1. α-cristobalite SiO2(101) slab with a surface concentration of 4.9 F atoms per nm², ligand transfer F* + SiCl3(CH3) → Cl* + SiFCl2(CH3), which hands Cl to a top Si atom (originally bonded to 3 O and 1 F), 1.63 nm² cell: r2SCAN+rVV10 (remark: this method missed its lab check on barriers) activation barrier (from the adsorbed state) 2.07 eV, transition-state energy (relative to the separated reactants) 1.68 eV, reverse barrier (from the adsorbed products) 1.96 eV, overall barrier (largest rise from any state to a later one, desorption included) 2.07 eV